PBEsol+D3(BJ) run on Au2InBS4 (space group I-4) finished: average DOS within approximately ±0.4 eV of the Fermi level = 0.126 states/eV per atom
DFT-PBEsol run on Sc3LaAl8 (space group P3m1) finished: average DOS within approximately ±0.4 eV of the Fermi level = 0.613 states/eV per atom, Hill-averaged shear modulus GH = 59.47 GPa, Young's modulus E in the Hill approximation = 144.1 GPa, elastic constant C11 = 169.9 GPa, elastic constant C12 = 45.42 GPa, elastic constant C13 = 45.81 GPa
DFT-PBEsol run on Sr3Ca3Pt3Ag2Au (space group C2) finished: average DOS within approximately ±0.4 eV of the Fermi level = 0.408 states/eV per atom, Hill-averaged shear modulus GH = 22.35 GPa, Young's modulus E in the Hill approximation = 58.45 GPa, max. Γ phonon freq. (computed cell) = 184.8 1/cm, alloy formation enthalpy from the Amm2 parent compounds SrCaPtAu and SrCaPtAg = -0.996 meV per atom, Poisson's ratio (Voigt–Reuss–Hill average) = 0.308
DFT-r2SCAN run on TiMo2Al9 (space group Fmmm) finished: average DOS within approximately ±0.4 eV of the Fermi level = 0.344 states/eV per atom
DFT-HSE06 run on Ni8Al3B (space group P422) finished: average DOS within approximately ±0.4 eV of the Fermi level = 0.370 states/eV per atom, Hill-averaged shear modulus GH = 45.73 GPa, Young's modulus E in the Hill approximation = 125.4 GPa, elastic constant C11 = 243.7 GPa, elastic constant C12 = 180.1 GPa, elastic constant C13 = 104.7 GPa
r2SCAN+rVV10 run on MgY3O (space group Pm-3m) finished: average DOS within approximately ±0.4 eV of the Fermi level = 0.588 states/eV per atom
WC run on Cu3AuIn8 (space group Pm-3m) finished: average DOS within approximately ±0.4 eV of the Fermi level = 0.328 states/eV per atom
DFT-PBEsol run on BaSr5Mg2Ag4 (space group I4/mmm) finished: average DOS within approximately ±0.4 eV of the Fermi level = 0.778 states/eV per atom
r2SCAN+rVV10 run on Hf3TaS6TeSe (space group Cm) finished: average DOS within approximately ±0.4 eV of the Fermi level = 0.344 states/eV per atom
rVV10 run on HgSiTe (space group P3m1) finished: average DOS within approximately ±0.4 eV of the Fermi level = 0.278 states/eV per atom, max. Γ phonon freq. (computed cell) = 232.4 1/cm
DFT-HSE06 run on La4Pd3O8 (space group I4/mmm), under biaxial strain of +1.6% in the (001) plane finished: average DOS within approximately ±0.4 eV of the Fermi level = 0.133 states/eV per atom, strain energy per atom = 9.544 meV per atom, mean biaxial stress (tension positive) = 6.370 GPa
vdW-DF2 run on MgMoSe4 (space group P2/c) finished: average DOS within approximately ±0.4 eV of the Fermi level = 0.495 states/eV per atom
DFT (LDA) run on Ba2CoO3 (space group Immm) finished: average DOS within approximately ±0.4 eV of the Fermi level = 0.625 states/eV per atom, spin polarisation near the Fermi level = -81.85 %, maximum atom-resolved spin moment = 1.314 μ_B
DFT-PBEsol run on CaPt3Al2 (space group P6/mmm) (remark: doubtful) finished: average DOS within approximately ±0.4 eV of the Fermi level = 0.264 states/eV per atom
DFT-r2SCAN run on Sr3MgAg2 (space group P4/mmm) finished: average DOS within approximately ±0.4 eV of the Fermi level = 0.763 states/eV per atom, max. Γ phonon freq. (computed cell) = 167.1 1/cm
MS-B86bl run on RuSi (space group Pnma) finished: average DOS within approximately ±0.4 eV of the Fermi level = 0.625 states/eV per atom